Calculated properties

compound, symmetry, functional, result, expt.
Co2 Ga1 Y6, #71, r2SCAN, Fermi-level density of states 0.65 per eV per atom, -
Cr8 Fe1 S16 Zn3, #160, r2SCAN, logarithmic derivative of the magnetic moment with respect to volume 0.40; bulk modulus 94.4 GPa, -
Cu1 Ir2 Zr3, #65, r2SCAN, worst-axis ρ0λ 12.3 ×10⁻¹⁶ Ω m², -
antifluorite potassium chlorostannate, -, r2SCAN+rVV10, enthalpy of formation -1.79 eV/atom, "formation enthalpy = -1518 kJ/mol, or -1.748 eV/atom (single crystal, 298 K)"
C18H24CuN6O6, P-1, r2SCAN+rVV10, Vzz at the Cu nucleus -2.65 ×10²¹ V/m²; ηQ(Cu) 0.59; Cu NQCC (absolute value) 14.1 MHz; max. NQR freq. (Cu) 7.46 MHz, -
Cd2 Cs2 F7, #12, r2SCAN, computed band-gap energy 0.00 eV, -
Li1 Pb1 Pd1, #194, r2SCAN, Vzz at the Li nucleus 0.03 ×10²¹ V/m²; Vzz at the Pd nucleus 3.77 ×10²¹ V/m²; ηQ(Pd) 0.00; Pd NQCC (absolute value) 60.2 MHz; max. NQR freq. (Pd) 18.0 MHz; Vzz at the Pb nucleus 28.2 ×10²¹ V/m², -
Cl5 K2 Sn1 Tl1, #36, r2SCAN+rVV10, Sn–Cl nearest-neighbor distance 2.57 Å; Tl–Cl nearest-neighbor distance 2.86 Å; K–Cl nearest-neighbor distance 3.11 Å, -
Bi2 Ga2 Rb1, #139, r2SCAN+rVV10, volume 32.8 A^3/atom, -
NbBO4, I41/amd, r2SCAN, bulk modulus B0 279 GPa, -
Ga1 La3 Mg2, #65, r2SCAN, Im ε_inter at ħω = 3 eV 10; Im ε_inter at ħω = 5 eV 4.5, -
C1 Cl18 Na1 W6, #1, r2SCAN+U+rVV10, average volume of sodium atoms by Bader partitioning 9.3 Å^3; average volume of tungsten atoms by Bader partitioning 12.9 Å^3; average volume of carbon atoms by Bader partitioning 11.0 Å^3; average volume of chlorine atoms by Bader partitioning 27.6 Å^3, -